SOGGA gives ordered Rh5Zn0.5Cd0.5 (space group I4/mmm) a density of states N(E) averaged over approximately E_F ± 0.4 eV of 1.197 states/eV per atom and an energy relative to the composition-weighted average of Rh5Zn and Rh5Cd in their P4/mmm forms of 10.24 meV atom⁻¹.
GGA-PBEsol predicts that LuOs2Si2 (space group I4/mmm) has a density of states N(E) averaged over approximately E_F ± 0.4 eV of 0.564 states/eV per atom, a polycrystalline shear modulus in the Voigt-Reuss-Hill approximation of 84.68 GPa, a Young's modulus (Voigt–Reuss–Hill average) of 221.6 GPa, a second-order elastic constant C11 of 298.8 GPa, a second-order elastic constant C12 of 121.1 GPa and a second-order elastic constant C13 of 150.9 GPa.